DFT results

HSE06 gives LiLuCl4 (I41/a) (+2.4% biaxial strain in the (100) plane, other dimensions held) a calculated band gap Eg of 6.19 eV.
WC gives TlCuSe (P63/mmc) (remark: doubtful: differences from other cells or methods may come from unequal k-meshes, smearings or other settings) a G_VRH of 16.96 GPa, a Young's modulus (Voigt–Reuss–Hill average) of 45.50 GPa, an elastic constant C11 of 90.09 GPa, an elastic constant C12 of 62.78 GPa, an elastic constant C13 of 29.43 GPa and an elastic constant C33 of 48.73 GPa.